Simulation summary

NbVBr6 (space group Fm-3m), at 1 GPa by DFT-r2SCAN => magnetization M 0.25 μ_B/atom